Computed values

At the HSE06 level, O_i near the a-SiO2/a-InGaZnO4 interface (in the amorphous InGaZnO4 layer, 6.2 Å away from interface 2, +2 state bound to 1 In + 1 O + 1 Zn, -2 state to 2 Ga + 1 In + 1 Zn) (remark: one site in one model; a metastable level; not converged with the cell's size; an unsure charge correction; this method missed its lab check) shows an E(+2/+1) − EV, with EV of amorphous InGaZnO4 of 1.53 eV, a conduction band minimum of amorphous InGaZnO4 minus the (+2/+1) charge transition level of 1.09 eV, an E(+2/+1) − EV, with EV of amorphous SiO2 of 2.71 eV and a conduction band minimum of amorphous SiO2 minus the (+2/+1) charge transition level of 4.76 eV.